Simulation summary

Formula & Case & Theory & Remark & Sliding barrier [meV per unit cell] & Sliding barrier per area [meV/Å²] \\
\hline
bilayer of α-In₂Se₃-type In₂S₃, top layer fourfold side down and bottom layer fourfold side up, sliding from AcBbA BcCaB to AcBbA CaAbC stacking & ε_biaxial = +2%, registry given bottom first, anions in caps & LDA & not checked against measurements; a layer's own planes slip at some shifts, so it may keep its form only by symmetry; a change to the β form may be easier than sliding & 25.14 & 1.907 \\